## Ru2Al3 (I4/mmm, #139)
r2SCAN+rVV10 results
net spin moment: 0.00 μB/atom

## Cu2ZnGeTe2S2 (C2, #5)
phonons at Γ and the response to a field (r2SCAN) results
static dielectric constant used in AMSET: 14.3
ħω_po: 28 meV

## AgAlSiTe4 (I-4, #82)
r2SCAN results
r2SCAN electronic dielectric constant: 8.42

## Mg2ZrSn (P4/nmm, #129)
r2SCAN results
volume: 23.1 Å^3/atom

## LaPtSi2 (Cmcm, #63)
Eliashberg theory (on r2SCAN's linear response, with PBEsol's spin-orbit correction) results
product λ⟨ω²⟩ of EPC constant and mean square phonon frequency in r2SCAN, with any SOC correction: 224 meV²
ωln: 19.6 meV

## MgZn3Te4 (I-42m, #121)
HSEsol results
net spin moment: 0.00 μB/atom

## Si2TeS (Pmc21, #26)
r2SCAN results
crystal density: 3.96 g/cc
E_coh per atom: 3.57 eV/atom
total DOS at the Fermi energy: 0.018 per eV per atom

## Zn3BeS4 (R3m, #160)
r2SCAN results
r2SCAN Boltzmann-transport lattice thermal conductivity κl along the best-conducting direction at 300 K: 19.30 W m-1 K-1
r2SCAN gain in phonon thermal conductivity at 300 K with all elements monoisotopic: 6.96 %

## Y2Ni2In(041) surface (Cmmm, #65), spin-unpolarized
r2SCAN results
work function: 3.56 eV

## half-Heusler ZrRhBi(100) surface
r2SCAN results
remark: may be polar
surface energy per unit area: 1.73 J/m²

## Y3Ru2Ga9 (Immm)
r2SCAN results
E_f: -0.64 eV/atom

## Cd2ZnTe3 (Cc, #9)
HSE06 results
calculated direct gap Eg^dir: 1.76 eV
calculated E_gap with SO coupling: 1.47 eV

## In2SnTe (I-42d, #122)
r2SCAN results
E_f: -0.24 eV/atom

## Pt4Cu5Al(10-2) surface (P-1, #2)
r2SCAN results
work function: 5.13 eV

## La3ScO6(110) surface (Ia-3, #206)
r2SCAN results
surface energy per unit area: 0.84 J/m²

## Ti3SnO8 (P2/m, #10)
r2SCAN results
volume: 10.8 Å^3/atom